When WCoNi2Al4 [P4/mmm] is calculated with PBEsol+DMFT, the largest lasting moment of a d shell in the paramagnet is 0.516 μB, the largest instantaneous moment of a d shell is 1.493 μB and the mass enhancement of the quasiparticles is 1.443. When Mn6BGe2 [P-62m, #189] (uniaxially strained by +0.5% along [11-20]) is calculated with r²SCAN, the density of states within about 0.2 eV of the Fermi level is 0.473 states/eV per atom, the spin polarisation near the Fermi level is -37.55 %, the largest spin moment on one atom is 3.375 μB, the energy relative to the unstrained cell is 0.180 meV/atom and the uniaxial stress, positive in tension is 0.990 GPa. We ran r²SCAN on PtMnSi2 [P2_1, #4] and found that its net magnetic moment is 0.34 μB/atom. We ran rVV10 on C6H4N2O [P2_1/c, #14] (pressure: 2 GPa) and found that its mean electron effective mass is 3.31 m_e. We ran r²SCAN on CoIrNb2 [R-3m, #166] and found that its calculated band gap is 0.00 eV. When CaLa2TiP4 [P2/m] is calculated with SCAN+rVV10 (remark: doubtful: it includes the strain energy of another functional's geometry), the formation energy is -1.39 eV/atom. When MgGeO3 [R32, #155] is calculated with rigid-ion Morse (force field), the bulk modulus is 197 GPa. Measurements on MgGeO3 (ilmenite structure, R-3) find a bulk modulus of 187 GPa (isothermal, pressure derivative assumed 4, static compression). When a nanosheet of ordered NbSSe0.5Te0.5 is calculated with TASK (remark: doubtful), the work function is 5.75 eV.